| formula | system | theory | mean N–Co bond distance between adsorbate and surface [Å] | mean C–Co bond distance between adsorbate and surface [Å] | mean net Bader charge of the largest adsorbed fragment per molecule [e] | difference in cell dipole moment, inhibited minus uninhibited surface (positive if its positive end points outward) [e Å] |
|---|---|---|---|---|---|---|
| wurtzite CoO(0001) with 5.7 bridging OH per nm² (a model of cobalt's native oxide) | inhibitor layer of aniline (bound by aniline + OH* → C6H6N* + H2O), 1.40 nm² cell, 0.7 molecules per nm² | r²SCAN+rVV10 | 1.99 | 2.21 | -0.63 | 0.07 |